Crystal  Symmetry  Case  Theory  Result
Hf2ZrTiN4  C2/m  -3% biaxial strain in the (100) plane  PET-MAD-S 1.6 (machine-learned potential)  volume 11 Å³/atom
manganese mercury fluoride MnHgF<sub>2</sub>  C2/m, #12  biaxially strained by +3% in the (001) plane  DFT-HSE06  largest spin moment on one atom 4.651 μB